## Pb4ZnS4Se (space group R3m)
r2SCAN+rVV10 results
hole effective mass mh* harmonically averaged over directions: 0.720 m₀

## VZr2CN2 (space group Imm2, orthorhombic)
TM results
mean atomic volume: 11.2 Å^3/atom

## Ba2CaO3 (space group C2/c, monoclinic), +2.4% [001]/[010] shear strain
DFT-PBEsol results
εs: 23.8

## Ca4Po3S (space group Pm-3m, cubic)
DFT-PBEsol results
C44: 18.24 GPa
Poisson's ratio (Voigt–Reuss–Hill average): 0.242
longitudinal sound speed in the polycrystalline material: 3.637 km s⁻¹
transverse sound velocity vt of the polycrystalline aggregate: 2.123 km s⁻¹
elastic Debye temperature θD: 223.0 K

## FrZnI3 (space group P63/mmc, hexagonal)
DFT-PBEsol results
electron band mass: 0.55 m₀

## YAsV2O8 (space group I-4m2, tetragonal)
DFT (LDA) results
mean atomic volume: 12.2 Å^3/atom

## TaCuSi2 (space group P4/nmm, tetragonal)
DFT (r2SCAN) results
crystal density: 8.999 g/cc
average nearest-neighbour interatomic distance: 2.491 angstrom
unit-cell parameter a: 3.571 angstrom
c-axis lattice parameter: 8.700 angstrom
average Ta-site bond length (12 nearest neighbors): 2.760 angstrom

## HfMoSi2C4 (space group P3m1, trigonal), biaxially strained by -1% in the (0001) plane
hybrid DFT (HSE06) results
remark: doubtful: the average over energy may be far from the value at the Fermi level itself, and can even change the other way
mean density of states in a window of roughly ±0.2 eV centred on EF: 0.295 states/eV per atom

## BaCo2SbAs (space group I4mm, tetragonal)
PBEsol+DMFT results
largest local d moment surviving at long times in the paramagnet: 0.261 μ_B
instantaneous d-shell moment (maximum over sites): 1.439 μ_B
mass enhancement factor: 1.394

## Hf5S2Se6Te2 (space group P3m1)
rVV10 results
lowest Γ-point phonon frequency excluding acoustic modes (imaginary reported as negative): 11.95 cm⁻¹

## Zn3BiI3 (space group Pm), on the lattice of Zn3SbI3
DFT (LDA) results
calculated energy gap: 0.18 eV

## In4GaNSb4 (space group R3m, rhombohedral)
DFT-PBEsol results
heat of formation: 0.14 eV atom⁻¹

## La2W4SiGe3C2 (space group I4mm), +1.6% uniaxial strain along [110], other dimensions held
hybrid DFT (HSE06) results
mean density of states in a window of roughly ±0.4 eV centred on EF: 0.301 states/eV per atom
E_strain: 5.591 meV/atom
σ_uniaxial (tensile > 0): 6.534 GPa

## Cd2Pb2SeTe3 (space group P3m1, trigonal)
DFT (r2SCAN) results
heat of formation: -0.46 eV atom⁻¹

## HfZrCSb (space group P63mc, hexagonal)
DFT (r2SCAN) results
mean atomic volume: 17.7 Å^3/atom

## ScInSb2S6 (space group R3m), -1.5% biaxial strain in the (0001) plane
r2SCAN+rVV10 results
remark: without LO-TO splitting
highest Γ-point phonon frequency: 352 cm⁻¹